| compound | space group | case | functional | remark | result | expt. |
|---|---|---|---|---|---|---|
| Cd₃(CO₃)₂ | R3̄c, rhombohedral | - | hybrid DFT (HSE06) | - | calculated band gap 4.04 eV | - |
| intermetallic Ta₃Mo₂Bi₂ | P4/mmm, tetragonal | - | DFT (r2SCAN) | - | volume 21.9 Å³/atom | - |
| Ni₂Si (dinickel silicide) | Pnma, orthorhombic | (210) surface plane | DFT (r2SCAN) | - | adsorption energy of H by r2SCAN -0.65 eV; adsorption energy of N by r2SCAN -0.01 eV; adsorption energy of H less that of N by r2SCAN -0.64 eV | - |
| CaPd4Al | P6/mmm | interstitial B | DFT (r2SCAN) | - | binding energy of one added B atom -0.87 eV; volume that one added B atom takes up 14.2 Å³; change of the cell's net moment with one B atom added 0.00 μB | - |
| B₂O₃ (diboron trioxide) | P1, triclinic | - | DFT (r2SCAN) | - | net magnetic moment 0.00 μB/atom | - |
| yttrium lead antimonide (Y₄PbSb₃) | I4/mmm, tetragonal | - | r2SCAN+rVV10 | - | net magnetic moment 0.00 μB/atom | - |
| silver titanium tin sulfide (Ag₄TiSnS₆) | P3, trigonal | - | DFT (r2SCAN) | - | calculated band gap 0.32 eV | - |
| intermetallic TiGaAl₂(112) surface | I4/mmm, tetragonal | - | DFT (r2SCAN) | - | surface energy 1.56 J/m2 | - |
| Hg₅TeS₄ | I4̄, tetragonal | - | r2SCAN+rVV10 | - | net magnetic moment 0.00 μB/atom | - |
| RbNbTeO₆(121) surface | Imma, orthorhombic | - | DFT (r2SCAN) | perhaps lowered by a distortion | surface energy 1.03 J/m2 | - |
| CuAl₂O₃(OH) | Pmn2₁, orthorhombic | - | r2SCAN+D4 | - | bulk modulus 160 GPa | - |
| Na3Ge3TaSi2O14 | P1 | - | DFT (r2SCAN) | - | volume 12.0 Å³/atom | - |
| BiGe₁₆Te₁₅ | R3̄m, rhombohedral | - | r2SCAN+rVV10 | - | formation energy -0.05 eV/atom | - |
| Y₅Ge₄Se₁₄(100) surface | P1, triclinic | - | r2SCAN+rVV10 | - | surface energy 0.62 J/m2 | - |
| 3C-carborundum | F4̄3m, cubic | - | DFT (r2SCAN) | - | shear modulus 204 GPa; Young's modulus 471 GPa | shear modulus 168 GPa (β, ZnS type), Young's modulus 390 GPa (β, zincblende, approximate) |
| Tl₂YSb₄O₁₂Cl | R3̄, rhombohedral | - | r2SCAN+rVV10 | - | net magnetic moment 0.00 μB/atom | - |